Compound	Space group	System	Theory	Formation energy [eV]
Ge4O12Sn3Ti	P-1	Vac_Ti⁰, titanium chemical potential at its upper limit	r2SCAN	9.83